DFT results

Formula, Space group, System, Method, E_surf [J/m^2]
LiPoO2Br, P21/m, "(001) surface, 14.4 Å film", hybrid DFT (HSE06), 0.78